First-principles data

DFT-r2SCAN run on AgBS2 (I-42d, no. 122) finished: total magnetic moment per atom = 0.00 μB per atom
DFT-r2SCAN run on YTaRu2 (Fm-3m, no. 225), (110) slab finished: adsorption energy E_ads of O at the r2SCAN level = -2.314 eV
DFT-r2SCAN run on Sc20Si4CS16 (P-4, no. 81), NSP calculation finished: ΔEf = -1.74 eV per atom
DFT-r2SCAN run on Fe7Al12 (P-1) finished: ρ_calc = 4.61 g/cm³, energy above the convex hull of competing phases = 23 meV per atom, cohesive energy per atom = 4.22 eV per atom, D(EF) = 0.38 per eV per atom
DFT-r2SCAN run on LuB12 (Fm-3m, no. 225) finished: ΔEf = -0.26 eV per atom
DFT-PBEsol run on W2C (Pbcn), (101) surface finished: work function = 4.54 eV [experiment: W2C (phase not stated): work function = 4.58 eV (Richardson constant 190 A/cm2K2)]
DFT-HSE06 run on Zr3Te2S4 (C2/m) finished: ΔEf = -1.52 eV per atom
the study of doping limits (r2SCAN, against HSE06's band edges) run on Ti2SnO6 (P-31m) finished: n-type pinning energy below the CBM = -0.39 eV, p-type doping limit relative to the valence band maximum = 1.64 eV